Relaxed structures from a DFT study of Zn on Al's site near the interface of amorphous Al2O3 on amorphous InGaZnO4

They can include metastable forms and reference structures, such as a clean host or a free molecule. Learned potentials proposed many of the starting structures, and made any amorphous part.

A periodic cell (Al103Ga40In40O316Zn41, charge -1), relaxed in HSE06:
540
Lattice="11 11 0 -11 11 0 0 0 25.6374" pbc="T T T"
O -3.43 9.451 0.218
O 7.588 9.46 0.2
O 0.264 9.914 0.242
Ga -2.68 3.752 0.304
Ga -2.692 14.755 0.296
O 0.246 20.895 0.261
In 2.595 3.962 0.495
In 2.586 14.944 0.458
O 5.732 7.209 0.643
O -5.288 7.193 0.669
Zn -4.114 11.204 0.651
Zn 6.924 11.213 0.658
Zn -7.505 11.541 0.654
Zn 3.558 11.541 0.663
In 3.601 7.534 1.048
In -1.596 9.074 1.042
In -1.595 20.047 1.021
O -2 5.327 1.08
In -0.034 6.133 1.135
In -7.421 7.504 1.059
O 1.402 7.706 1.105
Ga -5.301 16.322 1.064
O -2.005 16.324 1.072
Ga 5.693 16.304 1.065
In -0.041 17.126 1.095
O 1.387 18.706 1.115
O -5.188 14.21 1.169
O 5.861 14.213 1.175
O 3.848 5.414 1.276
O 3.84 16.384 1.28
O -1.911 2.687 1.619
Zn 0.003 2.878 1.615
O -7.67 9.809 1.583
O 3.347 9.807 1.582
O -7.964 13.205 1.632
O 3.066 13.208 1.623
O -1.921 13.687 1.606
Zn -0.014 13.909 1.567
O 0.381 0.949 1.725
O 0.386 11.981 1.71
Zn -9.545 9.627 1.836
Zn 1.469 9.633 1.819
O 0.929 4.474 2.179
O 0.923 15.482 2.163
O -5.181 11.274 2.338
O 5.814 11.279 2.323
O -1.337 7.535 2.514
O 8.799 10.543 2.482
O -2.186 10.56 2.483
O -1.34 18.525 2.506
Ga -5.18 13.098 2.564
Ga 5.822 13.099 2.569
O -4.615 5.56 2.859
Zn -2.55 5.795 2.929
O -4.612 16.561 2.854
Zn -2.543 16.795 2.924
O -6.711 7.7 3.07
O 4.302 7.702 3.065
Ga -0.621 11.3 3.07
Ga 10.362 11.277 3.08
Ga -8.152 13.013 3.433
Ga 2.848 13.022 3.42
Zn -2.14 2.851 3.525
O 0.417 9.728 3.482
In -6.727 9.876 3.459
In 4.278 9.879 3.464
Zn -2.139 13.855 3.515
O 0.407 20.716 3.5
O 1.075 6.716 3.704
O 1.074 17.714 3.716
O -3.828 13.048 3.814
O 7.172 13.042 3.821
Ga -0.245 7.976 3.941
O -6.394 13.657 3.874
O 4.607 13.658 3.877
Ga 1.356 15.87 3.949
Ga -0.254 18.963 3.941
Ga 1.359 4.871 3.962
Zn -5.994 15.666 3.974
Zn 5.001 15.667 3.974
In -3.615 10.9 4.127
In 7.387 10.901 4.135
O -8.095 11.342 4.13
O 2.908 11.349 4.117
O -1.697 4.547 4.265
Zn 2.894 7.113 4.258
In -4.987 7.323 4.281
In 6.018 7.326 4.278
O -1.695 15.547 4.263
Zn 2.889 18.111 4.274
O 1.647 3.003 4.363
O -4.972 9.379 4.405
O 6.03 9.383 4.412
O 1.644 14.006 4.353
O -0.884 1.441 4.486
O -0.877 12.453 4.481
O 3.22 5.175 4.556
O 3.217 16.173 4.558
O -3.109 6.904 5.01
Zn -9.393 10.172 5.04
Zn 1.615 10.18 5.027
O -3.109 17.9 5.006
O -8.028 8.827 5.132
O 2.976 8.828 5.121
O -2.252 10.077 5.51
O 8.739 10.074 5.522
Ga -5.296 13.399 5.502
Ga 5.698 13.4 5.51
O -4.824 15.2 5.524
O 6.169 15.202 5.529
Zn 0.132 2.952 5.671
O -0.373 8.114 5.733
Zn 0.129 13.966 5.669
O -0.389 19.107 5.735
O 0.862 4.912 5.881
O -4.433 11.868 5.934
O 6.566 11.873 5.944
O 0.86 15.914 5.879
In -2.757 5.009 5.954
In -2.756 16.005 5.955
O -5.951 6.838 6.118
O 5.057 6.841 6.117
In 2.79 4.033 6.367
In 2.789 15.039 6.368
In -1.228 11.547 6.49
In 9.77 11.539 6.502
In -2.344 8.233 6.568
O -6.86 13.324 6.581
O 4.132 13.325 6.586
In -2.358 19.225 6.567
Zn 0.282 6.546 6.713
O -10.186 10.731 6.733
O 0.828 10.743 6.721
Zn 0.276 17.546 6.715
In -7.13 8.301 6.935
In 3.876 8.303 6.929
O -1.266 2.602 7.038
O -1.272 13.61 7.032
Zn -8.251 11.941 7.115
Zn 2.737 11.943 7.113
O 1.494 2.534 7.186
O 1.489 13.545 7.189
O -6.846 10.396 7.299
O 4.154 10.396 7.295
Zn -5.369 5.396 7.38
O -1.605 6.311 7.365
Zn -5.367 16.406 7.386
O -1.613 17.312 7.368
O 1.733 7.704 7.608
O 1.719 18.703 7.62
In -4.624 10.823 7.671
In 6.377 10.822 7.678
O -3.565 4.436 7.784
O -3.938 8.818 7.804
O 7.059 8.815 7.814
O -3.569 15.446 7.79
Ga 0.823 9.318 7.92
Ga 0.812 20.316 7.944
O 3.99 4.5 7.992
O 3.986 15.497 8.002
O -2.558 11.432 8.154
O 8.439 11.429 8.167
In -2.91 13.572 8.516
In 8.088 13.562 8.52
O -0.864 9.068 8.644
Ga -6.582 13.728 8.556
Ga 4.406 13.723 8.566
O -4.914 12.899 8.655
O 6.079 12.903 8.666
O -0.862 20.082 8.705
In 0.239 3.023 8.809
In 0.245 14.037 8.814
Zn -2.438 5.515 9.011
O -6.796 8.329 9.023
O 4.202 8.333 9.024
Zn -2.443 16.533 9.021
O -7.656 12.176 9.111
O 3.334 12.169 9.106
Ga -7.107 10.223 9.194
Ga 3.889 10.225 9.188
O -5.081 6.112 9.271
O 5.919 6.123 9.277
O -9.014 9.778 9.355
O 1.977 9.778 9.351
O -0.033 1.098 9.547
O -0.027 12.106 9.543
O -1.561 3.798 9.639
Zn 2.256 7.599 9.575
In -4.699 8.14 9.639
O -1.557 14.809 9.637
Zn 2.248 18.594 9.582
In 6.3 8.148 9.656
O -5.29 10.386 9.778
O 5.704 10.389 9.783
O 1.654 3.921 10.004
In -1.628 10.947 9.995
In 9.372 10.932 10.015
O 1.641 14.935 10.029
Ga -1.017 7.919 10.143
Zn -9.326 11.524 10.133
Zn 1.677 11.527 10.14
O -2.673 7.063 10.221
O -2.673 18.074 10.245
Ga -1.018 18.938 10.215
Ga 4.705 5.311 10.376
O 0.481 6.935 10.389
O 4.487 14.447 10.381
O -6.491 14.454 10.368
Ga 4.697 16.301 10.363
O 0.482 17.95 10.422
Zn -4.858 12.239 10.556
Zn 6.136 12.243 10.563
O -2.908 12.522 10.588
O 8.088 12.51 10.599
O 3.223 6.444 10.765
O 3.223 17.434 10.758
Ga 2.856 3.047 11.176
Ga 2.834 14.065 11.206
O -1.267 9.384 11.304
O -1.277 20.399 11.375
In 1.17 5.333 11.601
In 1.151 16.353 11.642
O -8.833 12.446 11.7
O 2.171 12.443 11.714
In -1.803 13.861 11.748
In -1.816 2.843 11.76
O -7.61 9.356 11.837
O 3.388 9.379 11.858
O -5.557 5.933 12.024
O 5.44 5.947 12.036
Zn -3.461 6.276 11.971
Ga -6.77 7.521 11.974
Ga 4.226 7.533 11.991
O -5.099 8.485 11.952
O 5.897 8.496 11.97
Zn -3.448 17.299 12.004
O -5.757 12.21 12.231
O 5.261 12.221 12.248
O -0.061 3.69 12.268
O -0.049 14.692 12.29
O -2.892 4.524 12.404
Zn -6.015 10.327 12.429
Zn 4.999 10.336 12.435
O -2.89 15.531 12.397
O 2.825 4.279 12.507
O 2.809 15.295 12.542
O -0.878 1.075 12.808
O -0.881 12.089 12.785
Ga 0.947 1.279 13.056
Ga -1.213 8.955 13.106
Ga 0.94 12.28 13.062
O -2.7 7.759 13.216
O -2.703 18.781 13.247
Ga -1.216 19.988 13.204
Ga -8.711 9.102 13.325
Ga 2.285 9.128 13.339
Zn 4.338 4.909 13.432
O 0.539 8.297 13.417
Zn 4.339 15.923 13.449
O 0.535 19.31 13.444
O 3.251 7.365 13.514
O 3.272 18.348 13.505
O 0.577 5.63 13.631
O 0.488 16.669 13.65
Ga -5.082 13.036 13.688
Ga 5.933 13.045 13.708
Ga -4.314 8.433 13.766
Ga 6.688 8.449 13.804
O -3.234 13.179 13.758
O 7.786 13.192 13.789
O -9.403 10.772 13.879
O 1.539 10.764 13.921
O -5.14 14.841 14.002
O 5.865 14.85 14.025
Al 0.064 4.009 14.06
Al -3.251 4.064 14.068
O -4.751 10.182 14.075
O 6.237 10.198 14.098
Al 0.062 15.018 14.091
Al -3.26 15.057 14.054
O 1.008 2.539 14.338
O 1.004 13.529 14.346
Al 0.657 6.996 14.639
O -1.521 9.96 14.592
O 9.486 9.948 14.723
Al 0.594 18.026 14.689
O -1.557 3.835 14.842
In -1.703 12.103 14.791
In 9.3 12.061 14.816
O -1.581 14.768 14.837
O -3.535 16.584 15.028
O -3.532 5.58 15.051
O -7.826 9.248 15.076
O 3.103 9.237 15.115
O -5.243 7.6 15.227
O 5.701 7.603 15.213
O 4.116 5.696 15.344
Al -7.364 7.511 15.327
Al 3.646 7.512 15.326
O -5.695 12.439 15.369
O 5.298 12.465 15.386
O 4.119 16.708 15.365
O -0.792 7.257 15.587
Al -8.994 10.457 15.616
O 1.974 6.782 15.744
Al 1.95 10.453 15.665
Al -4.815 10.927 15.674
Al 6.169 10.945 15.699
O 1.966 17.791 15.72
O -0.81 18.277 15.697
O 3.078 3.413 15.844
Al -5.178 5.698 15.829
Al -5.179 16.663 15.806
O 3.061 14.438 15.88
Al -2.345 6.502 16.039
Al -1.168 8.988 16.038
O 0.642 15.292 16.012
Al 1.413 2.538 16.084
O 0.674 4.284 16.077
Al 2.452 5.058 16.091
Al 1.405 13.545 16.093
Al 2.401 16.075 16.105
Al -2.38 17.519 16.063
O -3.18 11.334 16.223
O 7.795 11.365 16.239
O 8.116 8.243 16.341
O -8.74 12.018 16.297
O 2.247 12.019 16.316
Al -1.177 20.015 16.277
O 0.573 20.634 16.284
O -2.8 8.251 16.367
O 0.457 9.682 16.375
Al -6.409 13.748 16.416
Al 4.588 13.782 16.43
O -0.467 1.896 16.469
O -0.461 12.895 16.491
Al -1.172 3.602 16.658
Al -1.176 14.604 16.66
O -5.241 15.07 16.736
O -5.453 9.742 16.801
O 5.513 9.754 16.805
O 5.741 15.117 16.788
Al -4.474 8.214 16.936
Al 6.462 8.193 16.933
O -2.05 5.179 17.196
O 8.077 13.858 17.225
O -2.074 16.153 17.182
O -7.06 7.662 17.288
O 3.948 7.67 17.298
O -2.907 13.815 17.256
O -4.399 17.36 17.348
O -4.341 6.387 17.374
Al -3.713 4.371 17.613
Al -3.722 15.324 17.607
O -8.235 10.196 17.685
O 2.717 10.176 17.692
Al -6.804 9.302 17.844
Al -3.109 12.164 17.784
Al 7.874 12.212 17.78
O 2.515 5.221 17.861
Al 4.173 9.315 17.852
O -6.702 12.935 17.94
O 4.29 12.951 17.943
O 2.363 16.267 17.873
Al 1 20.599 17.997
O 1.546 2.591 18.052
Al 0.971 9.599 18.086
Al -8.36 12.057 18.134
Al 2.63 12.069 18.149
O 1.54 13.594 18.061
O -0.96 20.287 18.212
Al 2.718 6.885 18.336
Al 2.702 17.908 18.36
O -0.662 3.547 18.484
O -0.639 14.586 18.472
Al -0.113 1.814 18.613
Al 1.151 4.315 18.645
O 1.368 7.967 18.563
O -0.809 9.117 18.585
O 6.472 11.553 18.643
Al -0.117 12.815 18.61
O 1.381 19.006 18.564
O -4.259 8.493 18.717
O 6.663 8.45 18.717
O -4.516 11.537 18.659
O -10.146 11.202 18.787
O 0.863 11.223 18.824
O -1.678 11.84 18.761
O 9.293 11.918 18.773
Al 1.21 15.257 18.822
O 0.133 5.77 18.917
Al -3.869 17.722 19.135
Al -1.533 5.068 19.207
Al -3.784 6.79 19.158
O -3.516 4.755 19.33
O -2.048 6.85 19.334
Al -0.305 7.461 19.286
O -3.655 15.71 19.316
Al -1.542 16.026 19.302
O -2.145 17.737 19.294
Zn -0.387 18.561 19.385
Al 9.464 10.349 19.545
Al -5.896 12.497 19.486
Al 5.113 12.524 19.48
O -6.452 9.332 19.628
O 4.525 9.362 19.635
O 0.249 16.587 19.591
Al -1.523 10.331 19.663
Al -4.625 9.96 19.8
Al 6.364 9.958 19.774
O 3.442 6.745 19.947
O -7.679 11.872 19.887
O 3.331 11.895 19.892
O 3.524 17.699 19.91
O 0.458 1.918 20.404
O 1.869 4.243 20.351
O -5.012 6.391 20.377
O 5.916 6.378 20.393
O 7.998 10.144 20.439
O 0.472 12.946 20.423
O 2.177 15.046 20.35
O -3.011 10.182 20.512
O -5.058 13.775 20.496
O 6.001 13.812 20.459
Al -6.149 7.753 20.732
Al 4.837 7.773 20.732
Al -10.03 11.191 20.666
Al 0.972 11.223 20.706
Al -4.879 15.601 20.798
Al 6.184 15.631 20.808
O -1.227 4.723 20.936
O -8.949 9.745 20.861
O 2.057 9.773 20.857
Al -7.266 10.443 20.941
Al 3.75 10.48 20.943
O -5.452 11.327 20.885
O 5.57 11.364 20.876
O 0.103 7.5 21.013
O -1.448 15.566 20.983
Al 3.009 16.447 21.043
O -0.565 21.354 20.986
Al 2.938 5.477 21.062
O -0.561 10.41 21.09
O -0.058 18.585 21.283
O -4.795 8.776 21.447
O 6.19 8.804 21.439
Al 1.285 2.984 21.467
Al 1.392 13.946 21.49
Al 0 16.747 21.588
O 4.345 4.564 21.66
O 4.452 15.602 21.701
Al 0.054 5.792 21.795
Al 1.661 8.183 21.771
Al -4.434 12.633 21.837
Al 6.62 12.664 21.804
Al 1.603 19.152 21.798
O -7.38 8.221 21.996
O 3.607 8.238 22.002
O 1.813 17.266 22.02
Al -3.415 9.613 22.135
Al 7.613 9.614 22.083
O 1.811 6.284 22.154
O 8.284 13.345 22.242
O -3.781 4.851 22.319
O -2.795 13.304 22.294
O -3.9 15.811 22.349
Al -2.097 4.194 22.394
O -10.048 11.495 22.475
O 1.007 11.505 22.524
O -8.334 13.442 22.509
Al -2.217 15.166 22.457
O 0.408 3.955 22.625
O 2.752 13.425 22.552
O 0.484 14.963 22.553
O -7.166 10.914 22.752
O 3.875 10.909 22.755
Al -0.399 21.224 22.804
Al -0.39 10.258 22.866
Al -6.877 14.341 22.918
Al 4.189 14.361 22.929
O -1.937 9.079 22.978
O 9.066 9.076 22.954
O -4.038 11.074 23.017
O 7.022 11.104 22.971
O -1.2 5.945 23.085
O -5.437 13.337 23.148
O 5.64 13.37 23.135
O -1.214 16.829 23.072
O 0.771 8.883 23.273
Al -8.579 11.822 23.276
Al 2.483 11.827 23.316
O 0.82 19.948 23.314
Al -6.855 7.91 23.625
Al 4.153 7.945 23.629
Al -4.398 5.754 23.717
O -5.936 6.467 23.658
O 5.026 6.476 23.654
Al -5.682 10.83 23.727
Al 5.38 10.845 23.703
Al -4.435 16.768 23.727
Al -1.666 18.416 23.654
Al -1.708 7.468 23.75
Al -2.317 12.698 23.888
Al 8.703 12.71 23.858
O -3.387 18.161 24.14
O -1.685 3.54 24.206
O -3.401 7.164 24.19
O 5.388 9.142 24.225
O -1.008 11.518 24.182
O 9.99 11.514 24.163
O -1.689 14.502 24.208
Al 0.106 14.959 24.238
Al 0.105 3.905 24.323
O -5.651 9.129 24.25
O -6.944 14.476 24.684
O 4.105 14.479 24.692
O 2.839 8.089 24.761
O 2.832 19.024 24.764
O -8.897 11.502 24.937
Al 1.047 8.414 25.006
O 2.141 11.51 24.968
Al -5.312 13.612 25.032
Al 5.739 13.629 25.029
Al 1.046 19.408 25.009
O -4.283 4.613 25.115
Al 6.584 8.209 25.148
O -4.294 15.629 25.129
O 1.008 5.107 25.212
O -0.721 7.668 25.216
Al -4.454 8.204 25.179
O -5.837 11.788 25.233
O 5.208 11.799 25.21
O -3.521 12.937 25.19
O 7.518 12.941 25.179
O 1.019 16.12 25.183
O -0.713 18.643 25.162
O 0.558 2.545 25.331
O 0.58 13.583 25.283
Al 0.404 0.719 25.484
Al 0.436 11.753 25.484
